Simulation summary

At the HSE06 level, the complex formed by a missing O atom and Nb at the Zr position (v_{O}–Nb_{Zr}) in monoclinic ZrO2 (space group P21/c) (charge 0, spin 1/2, on the O site with 4 Zr at a mean 2.21 Å, about C1 symmetry, nucleus: Zr with 6 O at 2.03 to 2.31 Å, 3.35 Å from the atom with the most spin) (remark: hardly checked against measurements for such a metal; the isotropic part is numerically unsure by about 3 MHz; the isotropic part lacks core polarization) shows a zirconium-91 principal hyperfine coupling (smallest in magnitude) of 6.65 MHz, a zirconium-91 principal hyperfine coupling (intermediate in magnitude) of 7.45 MHz and a largest-magnitude principal value of the ⁹¹Zr hyperfine tensor of 11.8 MHz.

At the r2SCAN level, an O atom (bonded to 2 In and 1 Ga; to 3 In and 1 Ga without the defect; 2.52 Å from the defect) at interstitial H (charge -1; as a hydroxyl; nearest metals In at 2.4 Å, In at 2.5 Å, In at 2.5 Å, In at 2.6 Å and Ga at 3.0 Å) in amorphous In-Ga oxide (In:Ga = 2:1) (remark: not checked against measurements; a learned potential made the glass; metals trap two of the electrons, and in HSE06 such forms are almost never as stable as charge +1; includes a lasting rearrangement of the glass; without the cell's charged background, about 0.2 eV higher per unit of positive charge; with the core hole its sign may differ) shows an initial-state O 1s core-level binding energy shift relative to the O average in the defect-free film of -0.31 eV and an initial-state O 1s core-level shift (CLS) from the same atom's binding energy in the pristine structure of -0.25 eV.

According to optB86b-vdW, few-layer WS2 (N = 6) with AbA BcB CaC BcB AbA BcB stacking (stacking sequence read from the bottom up, capital letters denote anions) (remark: not checked against measurements; this method probably binds layers somewhat too strongly) has an interlayer binding energy per unit area per interface of 25.14 meV/Å^2.

At the r2SCAN+rVV10 level, F-covered ZrN(100) at a coverage of 2.4 F atoms/nm², starting from the clean surface (A = 0.84 nm² per surface cell) (remark: from a provisional projection) shows a back-bond strength as mean ICOHP before modification, Zr–N bonds that stay intact at surface Zr bonding to 1 added F of -3.69 eV and an ICOHP_avg,after of retained Zr–N back bonds for surface Zr coordinated by 1 added F of -3.26 eV.

At the r2SCAN+rVV10 level, an isolated Mo atom adsorbed on the basal plane of single-layer 1T-ZrS2 (remark: this method missed its lab check on metal adatoms) shows an adsorption energy referenced to the isolated gas-phase atom (negative if bound) of -3.575 eV.

According to LAK ΔSCF on r2SCAN geometries, a metal with a share of the trapped electrons at an O vacancy holding one H (charge -1; with two electrons trapped on metals) in low-density a-InGaZnO4 (ρ = 5.53 g/cm³) (remark: not checked against measurements; a learned potential made the glass; without the cell's charged background, about 0.2 eV higher per unit of positive charge; some sites may ionize in a larger cell; some sites aren't minima in HSE06; some sites include a lasting rearrangement of the glass; most sites are probably less stable than at charge +1) has an average In 3d binding energy shift for 32 sites occupied by In, with respect to the In average in the defect-free film of -0.39 eV, an In 3d BE shift vs. the defect-free film's In mean (lowest of 32 In sites) of -1.24 eV, a ΔBE(In 3d) relative to the In mean in the defect-free film (max of 32 In sites) of 0.07 eV, an In 3d ⟨ΔEb⟩ over the 12 sites with bonds to 3 O (zero at the mean In binding energy of the film without defects) of -0.36 eV, an In 3d ⟨ΔEb⟩ over the 13 sites with bonds to 4 O (zero at the mean In binding energy of the film without defects) of -0.45 eV and an In 3d core-level binding energy shift relative to the In average in the defect-free film, averaged over the 3 sites bonded to 4 O and 1 H of -0.51 eV.

According to harmonic transition-state theory on r2SCAN+rVV10//rev-vdW-DF2, the reaction HCHO* → CH2* + O* on Ru(0001) precovered with 1.3 dmpd per nm² (1.59 nm² cell, dmpd: 2,4-dimethylpentadienyl) (remark: the same calculation in rev-vdW-DF2 missed its lab check on clean surfaces' barriers) has a log10 of the forward rate constant in s⁻¹ at 200 °C of 1.9, a log10 of the forward rate constant in s⁻¹ at 300 °C of 3.9, a log10 of the forward rate constant in s⁻¹ at 400 °C of 5.4 and a lg(k_rev/s⁻¹) at 300 °C, site-normalised, unit coverages of -7.2.

At the rev-vdW-DF2//r2SCAN+rVV10 level, the reaction Zn(TMEDA)* + 2 F* → ZnF2(TMEDA)(g) (TMEDA = tetramethylethylenediamine) at the added Zn atom (originally bonded to 5 F) on ZnF2(110) + 1 ZnF2 unit (A = 1.65 nm² per surface cell) (remark: not checked against measurements) shows a desorption energy of the etching product of 2.66 eV.

According to r2SCAN+rVV10, a wurtzite Al0.67Sc0.33N(0001) capacitor with short-circuited Mo(110) electrodes (8 cation planes thick, ordered alloy with zigzag chains of the rarer cation, bcc Mo strained to fit the film, single domain, with In in place of all the outermost cations at its top interface, polarized toward the top interface) (remark: not checked against measurements; an interface reacted) has a polarisation along the film normal at mid-thickness as a proportion of its bulk value of 100 %.

According to r2SCAN with semicore states, a Zn atom (bonded to 4 O at 1.89 to 2.14 Å) in amorphous In-Ga-Zn-O (In:Ga:Zn = 3:2:1) (undefected host, quenched structure no. 3) (remark: such values missed their lab check; a learned potential made the glass) has an electric quadrupole interaction constant C_Q(⁶⁷Zn) of 28.7 MHz.

At the optB88-vdW on rev-vdW-DF2 geometries level, an ordered monolayer of the thiol C6H6S (R-SH → RS* + ½ H2, R = phenyl) on (111) face of bare aluminum (molecules packed at 3.63 per nm², 1 to a cell) (remark: not checked against measurements; noisy by about 0.05 eV) shows a work function of the surface without the monolayer of 4.23 eV.

According to ωB97X-D3(BJ), gaseous Co(CF3)(CO)4⁺ (doublet, cation of: tetracarbonyl(trifluoromethyl)cobalt) has a distance from the Co centre to the nearest ligand C atom of 1.940 angstrom, a largest Co–C separation between centre and ligand of 1.994 angstrom, a minimum bond angle θ(C–Co–C) of 86 ° and a largest C–Co–C bond angle of 175 °.

At the HSE06 level, the complex formed by Mg at the Ga position and Cd at the Ga position (Mg_{Ga}–Cd_{Ga}) in zincblende GaP (ground-state structure at each charge state q) (remark: not checked against measurements) shows a formation energy relative to the unstrained crystal at -1.5% hydrostatic volume strain, charge -1, Fermi energy at the valence band edge of 133 meV, a formation energy relative to the unstrained crystal at +1.5% hydrostatic volume strain, charge -1, Fermi energy at the valence band edge of -132 meV, a ΔEf at -2% biaxial strain in the (001) plane, lowest-energy defect orientation, q = -1, EF = E_VBM of -4 meV, a ΔEf at +2% biaxial strain in the (001) plane, lowest-energy defect orientation, q = -1, EF = E_VBM of -413 meV, a strain-induced shift in formation energy for the lowest-energy defect orientation, uniaxial stress along [110], -1% strain, q = -1, EF = E_VBM of -84 meV and a strain-induced shift in formation energy for the lowest-energy defect orientation, uniaxial stress along [110], +1% strain, q = -1, EF = E_VBM of -106 meV.

At the r2SCAN+rVV10 level, single Al atom on free-standing monolayer 1H-WSe2 with a V_WSe3 vacancy complex (one W and three neighbouring Se, cut from the upper face) (relaxed adsorption geometry, approach from above) shows a r_min(Al–Se) of 2.77 angstrom.

At the HSE06 + one-dimensional multiphonon theory level, Co at the La position (Co_{La}) in hexagonal La2O3 (space group P-3m1) (net spin moment: 4 μB for charge 0, 3 μB for charge -1) (remark: the host also self-traps holes; from an extrapolated curve; other routes probably dominate; such values missed their lab check badly, and real capture can be far faster) shows a σp(T = 300 K) for direct multiphonon capture of a hole at a defect of charge -1 of 5.3e-17 cm², a σp(T = 150 K) for direct multiphonon capture of a hole at a defect of charge -1 of 3.6e-17 cm², a σp(T = 450 K) for direct multiphonon capture of a hole at a defect of charge -1 of 8e-17 cm², a hole capture coefficient Cp at room temperature by direct multiphonon capture, initial charge state -1 of 4.1e-10 cm³/s and an Ea of the hole-capture cross-section σp(T) around 300 K (initial charge state q = -1) of 0.03 eV.

At the r2SCAN level, Be on Sn's site in Zn2SnO4 (space group P4122) (remark: this charge state isn't settled) shows an on-site magnetic moment of Be in the +1 charge state, integrated over the PAW sphere of -0.01 μB and an on-site magnetic moment of Be in the -1 charge state, integrated over the PAW sphere of 0.00 μB.

At the binary-encounter-Bethe (BEB) theory on G0W0 levels//ωB97X-D3(BJ) level, gaseous CuCl(CO) (name: carbonylchlorocopper) (remark: not checked against measurements) shows a k_ion (Maxwellian electrons, kBT = 2 eV) of 2.3e-16 m³/s, a k_ion (Maxwellian electrons, kBT = 3 eV) of 1.8e-15 m³/s, a k_ion (Maxwellian electrons, kBT = 5 eV) of 1.1e-14 m³/s and a k_ion (Maxwellian electrons, kBT = 10 eV) of 5.9e-14 m³/s.

According to r2SCAN, Zn2SnO4 (P4122) with 6.25% of the Zn sites occupied by Si (1.5×10²¹ cm⁻³) (periodically repeated neutral dopants, site with 4 O neighbors and point symmetry 2, r2SCAN lattice constants of the pristine host, no SOC) (remark: not checked against measurements; another form is close in energy, and other methods may prefer it) has a folding-corrected band slope dE/dk at the Fermi surface relative to the undoped band's of 0.96, a band-unfolding weight on the Fermi surface of 93 %, a Si character of the band at the Fermi surface of 1.1 % and a projected weight of the undoped band on the atom to be replaced, at the Fermi surface of 1.7 %.

At the LAK on r2SCAN geometries level, an O atom (bonded to 1 Ga and 3 Zn; 2.95 Å from the defect) at an O vacancy (charge +2; the missing O was bonded to 1 Ga and 3 Zn; nearest metals Zn at 2.3 Å, Zn at 2.8 Å, Zn at 3.3 Å, Zn at 3.3 Å and Zn at 3.6 Å) in amorphous Ga-Zn-O with Ga:Zn = 1:2 (remark: such values missed their lab check; a learned potential made the glass; includes a lasting rearrangement of the glass) shows a nuclear quadrupole coupling constant C_Q of ¹⁷O of -1.72 MHz.

At the r2SCAN level, a Ga atom (bonded to 4 O; 2.39 Å from the defect) at an O vacancy with one H 3.7 Å away (charge -1; as H on metal; the missing O was bonded to 1 In and 2 Ga; the metals nearest to the vacant site are In at 1.5 Å, In at 2.0 Å, In at 2.4 Å, In at 3.3 Å and Ga at 3.3 Å) in amorphous In-Ga-O with In:Ga = 1:1 (remark: such values missed their lab check; a learned potential made the glass; it may ionize in a larger cell; metals trap two of the electrons, and in HSE06 such forms are almost never as stable as charge +1) shows a nuclear quadrupole coupling constant C_Q of ⁷¹Ga of -11.6 MHz and an electric field gradient asymmetry parameter of 0.45.

According to G0W0@ωB97X-D3(BJ)//ωB97X-D3(BJ), gaseous SnCl3(OiPr) (name: trichloro(isopropoxo)tin) (remark: not checked against measurements) has a negative of the energy of occupied level 2 relative to vacuum, counted from the highest, degenerate levels grouped of 11.4 eV, a negative of the energy of occupied level 3 relative to vacuum, counted from the highest, degenerate levels grouped of 12.2 eV, a negative of the energy of occupied level 4 relative to vacuum, counted from the highest, degenerate levels grouped of 12.5 eV, a negative of the energy of occupied level 5 relative to vacuum, counted from the highest, degenerate levels grouped of 12.7 eV, a negative of the energy of occupied level 6 relative to vacuum, counted from the highest, degenerate levels grouped of 13.3 eV and a negative of the energy of occupied level 7 relative to vacuum, counted from the highest, degenerate levels grouped of 13.7 eV.

At the r2SCAN+rVV10 level, a rearranged form of bare C54-TiSi2(001), after adsorbing 11.5 N per nm² (A = 1.57 nm² per surface cell) (remark: a rebuilt layer, which a real surface needn't reach) shows a pre-modification mean Bader charge of surface Ti that becomes bonded to 1 added N of 1.27 e, a mean net atomic charge (Bader) after modification, surface Ti with 1 added N neighbors of 1.35 e, a pre-modification mean length of intact back-bonds to Si and Ti at surface Ti sites that receive 1 added N of 2.685 angstrom and a post-modification mean length of intact back-bonds to Si and Ti at surface Ti sites with 1 added N of 2.707 angstrom.

At the r2SCAN level, O on C's site next to interstitial H in 4H-SiC (space group P63mc) (4H polytype, charge -1, on the C site with 4 Si at 1.89 Å) (remark: such values missed their lab check; the frozen core may make Si's shifts 10 to 20% too large) shows a Si 2p EB(defective) − EB(pristine) in the initial-state picture for an atom 1.3 Å from the defect centre of -0.01 eV, a Si 2p EB(defective) − EB(pristine) in the initial-state picture for an atom 1.8 Å from the defect centre of -0.44 eV, a Si 2p EB(defective) − EB(pristine) in the initial-state picture for an atom 2.5 Å from the defect centre of -0.10 eV, a Si 2p EB(defective) − EB(pristine) in the initial-state picture for an atom 2.6 Å from the defect centre of -0.53 eV, a Si 2p EB(defective) − EB(pristine) in the initial-state picture for an atom 2.7 Å from the defect centre of -0.42 eV and a Si 2p EB(defective) − EB(pristine) in the initial-state picture for an atom 3.0 Å from the defect centre of -0.40 eV.

According to r2SCAN+rVV10, the etch step (*O)2Si(OH)2 + HF(g) + MeOH(g) → (*O)2SiF(OH) + CH3OH(g) + H2O(g) (HF replacing OH, with MeOH as the proton's relay) on SiO2(0001) (α-quartz) with a surface hydroxyl density of 9.7 nm⁻² in the form of geminal silanols (A = 1.44 nm² per surface cell) has a ΔE_ZPE for the barrier measured from the adsorbed state of 0.03 eV, a ZPE correction to ETS (referenced to separated reactants) of 0.16 eV, a ZPE correction to the coadsorption energy of the two reactant molecules before reaction of 0.13 eV and a zero-point vibrational energy correction to the overall reaction energy, separated reactants to separated products of 0.00 eV.

At the TASK level, an H interstitial near the Al2O3/Al0.25Ga0.75N(0001) interface (interface 1: amorphous Al2O3 on the (0001) Ga-terminated face of Al0.25Ga0.75N, site 4.8 Å into the Al2O3, bonded to 1 O at q = +1, to 1 Al at q = -1) (remark: one site in one model; a metastable level in HSE06; the H stays a proton, with its electrons on the stack's own atoms; the same calculation in HSE06 missed its lab check) shows a 0/-1 CTL relative to the Al0.25Ga0.75N VBM of 1.11 eV.

According to PW6B95-D3(BJ)//ωB97X-D3(BJ), the reactant complex of the gas-phase protolysis YCp3 + CH3OH → Y(CH3O)Cp2 + CpH (spin singlet) (remark: not checked against measurements) has a H − H(separated reactants) at 298 K of -61.9 kJ mol⁻¹.

At the HSE06 level, interstitial H near the SiO2/4H-SiC interfaces on both polar faces (3.1 Å into the amorphous SiO2 from interface 2, the C face, (000-1), of 4H-SiC against SiO2, bonded to 1 O at charge +1, bonded to 1 O at charge -1) (remark: one site in one model; its rebonding leaves an atom further out short of a bond; the H stays a proton, with its electrons on the stack's own atoms) shows a total spin magnetisation in charge state 0 of 1 μB, a nearest-neighbour distance of the H atom (H–O), q = 0 of 0.958 angstrom, an IAO-based partial atomic charge on H at total charge 0 of 0.40 e and a largest Hirshfeld atomic magnetic moment, on C, in charge state 0 of 0.58 μB.

At the rev-vdW-DF2//r2SCAN+rVV10 level, the reaction O-H* + As(NMe2)3 → O-As(NMe2)2* + HNMe2 (first ligand exchange) on hydroxylated α-phase Al2O3(0001) at 15.3 bridging OH per nm² (lateral cell size 1.37 nm²) (remark: r2SCAN+rVV10 missed its lab check on barriers) shows an intrinsic activation energy (adsorbed state to transition state) of 1.04 eV, an ETS relative to the separated reactants of 0.39 eV and a reverse activation energy relative to the adsorbed products of 0.02 eV.

According to PBEsol, monolayer CuBiP2Se6 with a CuInP2S6-type structure (fixed-lattice homogeneous switching) (remark: not checked against measurements) has a barrier to ferroelectric switching of 36.62 meV per 10-atom cell.

At the HSE06 on r2SCAN+rVV10 geometries level, an unsupported (111) nanosheet comprising 3 cationic layers of orthorhombic Pca21-Hf0.5Zr0.5O2 (polarization along c, alternating Hf and Zr planes, 4 O per 45 Å² cell on each surface replaced by 2 F each) (remark: not checked against measurements; it may have no barrier to the lower form; only metastable; the k-mesh can miss a band edge) shows an E_vac − E_CBM at the negative polar face of 5.00 eV.

At the r2SCAN+rVV10 level, one B atom on free-standing monolayer 1H-MoS2 with two S vacancies, one in each face and as close as they can be (remark: barely checked against measurements) shows a binding energy at the most stable site (relative to the free atom, positive if bound) of 5.54 eV and an energy of the deepest site relative to adsorption on the pristine sheet of -2.74 eV.

According to r2SCAN+rVV10, the reaction Sc* + TMEDA(g) → Sc(TMEDA)* (TMEDA = tetramethylethylenediamine) at a top Sc atom (originally bonded to 6 F) on hexacoordinate site on the (100) face of ScF3 (A = 1.62 nm² per surface cell) (remark: not checked against measurements) has a reaction energy ΔE for taking up the ligand of -2.63 eV.